## monolayer GaSe-type AlS on a polar monolayer of CuInP2S6, √3×√3 on 1×1 cells, rotated by 30°, the polar layer strained to fit, the polar layer's dipole towards GaSe-type AlS, which lies on its side with the Cu
HSE06-D3(BJ) on r2SCAN+rVV10 geometries results
remark: not checked against measurements
electrostatic potential offset of the upper vacuum from the lower vacuum: 0.581 V

## monolayer MoS2 on a polar monolayer of CuGaP2Se6, 2×2 on 1×1 cells, the polar layer strained to fit, the polar layer's dipole away from MoS2, which lies on its side without the Cu
HSE06-D3(BJ) on r2SCAN+rVV10 geometries results
remark: not checked against measurements
electrostatic potential offset of the upper vacuum from the lower vacuum: -0.387 V

## ML MoSe2 atop polar ML CuBiP2Se6, 2×2 MoSe2 overlayer on the face opposite Cu of a 1×1 polar layer strained to match it, polarization directed away from the overlayer
HSE06-D3(BJ) on r2SCAN+rVV10 geometries results
remark: not checked against measurements
electrostatic potential offset of the upper vacuum from the lower vacuum: -0.295 V